Simulation summary

tetragonal CsMnVO4 [I-4] / r2SCAN+U / energy of formation: -2.33 eV/atom
tetragonal LaPO4 [I-42m] / r²SCAN / density: 4.74 g/cm³ / energy above competing phases: 55 meV/atom / cohesive energy: 6.36 eV/atom; vs lab value: LaPO4 (monazite, P21/c): density = 5.08 g/cm³ (calculated from cell)
B-type Y2O3 / r²SCAN / density: 5.45 g/cm³ / energy above competing phases: 34 meV/atom / cohesive energy: 7.19 eV/atom; vs lab value: density = 5.41 g/cm³ (monoclinic, theoretical (X-ray) density); Y2O3 (cubic, Ia-3): cohesive energy = 7.2726 eV per atom (0 K)
SrCu2CoOSe2 [C2] / r²SCAN / energy of formation: -1.02 eV/atom
tetragonal K3AsO4 [I-42m] / HSE / theoretical band gap: 5.06 eV
Mg2P2O7·2H2O [P1] / r²SCAN / volume: 8.9 Å³/atom
Li2PbMnS4 [I-42m] / r²SCAN / volume: 20.9 Å³/atom
BaAl2H8 [R-3m] / r²SCAN / energy of formation: -0.27 eV/atom
cubic EuGeO3 [Pm-3m] / r²SCAN / energy of formation: -2.43 eV/atom
LaIrPb [P-62m] / r²SCAN / net moment: 0.00 μB/atom
triclinic V3Tc2F15 [P-1] / r2SCAN+U / energy of formation: -2.79 eV/atom
rhombohedral NaNiMoF6 [R3] / r2SCAN+U / density: 4.00 g/cm³
orthorhombic CsNaZrSe3 [Cmcm] / r²SCAN / theoretical least direct gap: 1.24 eV
tetragonal CeZr2Si2H [P4/mmm] / GGA-PBE / largest atomic moment: 0.57 μB / magnetisation: 0.00 T / size of the spin polarisation at Fermi level: 0.0 % / lead of parallel spins over the best other order: -1 meV per magnetic atom
tetragonal KNaV2N4 [I-4] / r2SCAN+rVV10 / bulk modulus: 73 GPa
NaBi(BO3)2 [R-3] / r²SCAN / volume: 11.4 Å³/atom